Calculated properties

AlCrLa$_3$S$_7$ (space group P6$_3$, no. 173) by HSE06 → calculated gap between the highest occupied and lowest unoccupied levels 1.809 eV, largest single-site spin moment (m$_{max}$) 3.598 μB